Calculated properties

With HSE12, we obtain for a nanosheet of chromium sulfide chloride (Pmmn, orthorhombic) (layer count 1) a calculated energy gap of 2.50 eV.

With r2SCAN+D3(BJ)-ATM, we obtain for a nanosheet of HfS2Se2V (Cm, monoclinic) (N = 2 layers) a calculated energy gap of 0.00 eV.

With r2SCAN+SOC, we obtain for the (11-20) surface plane of AsBa2Pd6Si (R-3m, rhombohedral) (10.0 Å thick film) a calculated energy gap of 0.00 eV.

With DFT-LDA, we obtain for the (010) surface of Cd3S2Te (Fdd2) (19.2 Å film) a calculated energy gap of 0.92 eV.

Calculations on indium diiodide (Pnna, orthorhombic) with HSE06 hybrid DFT yield a calculated energy gap of 2.78 eV.

Calculations on GeSSe (P21/c, monoclinic) with r2SCAN+D3(BJ) yield a calculated energy gap of 2.16 eV.

Calculations on a nanosheet of ReS5SeTa2 (Cm, monoclinic) (N = 2 layers) with r2SCAN+rVV10 yield a calculated energy gap of 0.00 eV.

Calculations on the (11-20) surface plane of ordered In0.2Ga0.8P (R3m, rhombohedral) (7.8 Å thick film) with DFT (PBEsol) yield a calculated energy gap of 1.17 eV.

With DFT (PBEsol), we obtain for the (1 0 1) surface plane of Ag2Au4Ca (I4/mmm, tetragonal) (4.3 Å thick film) a calculated energy gap of 0.00 eV.

Calculations on LaNaSe2 (R-3m, rhombohedral) with HSE06 hybrid DFT yield a calculated energy gap of 2.90 eV.

Calculations on a nanosheet of ordered WS1.5Te0.5 (P2/m, monoclinic) (layer count 1) with r2SCAN+D3(BJ) yield a calculated energy gap of 1.68 eV.

Calculations on the (1 1 0) surface plane of Au6MgPd (Fmmm, orthorhombic) (11.7 Å thick film) with WC yield a calculated energy gap of 0.00 eV.

With HSE06 hybrid DFT, we obtain for the (010) surface of Sr2CeO4 (Pbam) (10.3 Å film) a calculated energy gap of 4.03 eV.

Calculations on the (010) surface of Ca2CdAsBi (Cmc21) (8.1 Å film) with DFT (PBEsol) yield a calculated energy gap of 0.62 eV.

With HISS, we obtain for AlLa2Si (P21/m, monoclinic) a calculated energy gap of 0.00 eV.

Calculations on the (10-10) surface plane of AgScSe2 (P-3m1, trigonal) (16.7 Å thick film) with LAK yield a calculated energy gap of 1.30 eV.

With mBEEF, we obtain for the (110) surface of Mg2HfZn3 (P4/mmm) (8.9 Å film) a calculated energy gap of 0.00 eV.

With HSE12, we obtain for the (110) surface of ScAgCuIn (F-43m) (6.9 Å film) a calculated energy gap of 0.00 eV.

With HSE06 hybrid DFT, we obtain for the (0 0 1) surface plane of GeHfO8Ti2 (Immm, orthorhombic) (9.8 Å thick film) a calculated energy gap of 3.10 eV.

Calculations on AlGaNi8Sb2Zr4 (C2/m, monoclinic) with HISS yield a calculated energy gap of 0.00 eV.

With r2SCAN meta-GGA, we obtain for a nanosheet of Ge2O3 (R-3, rhombohedral) (layer count 1) a calculated energy gap of 4.35 eV.

With HSE06 hybrid DFT, we obtain for InGa2AlPN3 (Cm) a calculated energy gap of 0.63 eV.

Calculations on the (1 1 0) surface plane of potassium hexafluoronickelate(IV) (Fm-3m, cubic) (11.4 Å thick film) with HISS yield a calculated energy gap of 5.33 eV.

Calculations on AsCdGaS (R3m, rhombohedral) with GLLB-SC yield a calculated energy gap of 1.13 eV.